Calculated properties

Re₄Fe₂PtNi₃ (P4mm) (cell parameters taken from Mn₄Fe₂PtNi₃) was studied in DFT-PBEsol, where its density of states within about 0.2 eV of the Fermi level equals 1.061 states/eV per atom, its spin polarisation near the Fermi level equals 9.72 % and its largest spin moment on one atom equals 1.895 μB. Ba2SrCdTe4 (P2/m) was studied in DFT-r2SCAN, where its volume equals 38.4 Å³/atom.